Simulation summary

formula	theory	remark	result
F-43m InSb(110) on F-43m CdTe(110)	r2SCAN+rVV10	this method missed its lab check	ΔE_c (InSb relative to CdTe) -0.39 eV
film of ZnTe(100) on InP(100), lattice match 2	r2SCAN+rVV10 with dielectric-dependent hybrid r2SCAN band edges	this method missed its lab check	ΔE_c (ZnTe relative to InP) 1.29 eV
F-43m CdSe(110) on I-42d CuGaTe2(110)	r2SCAN+rVV10 with HSE06 band edges	this method missed its lab check	ΔE_c (CdSe relative to CuGaTe2) -0.87 eV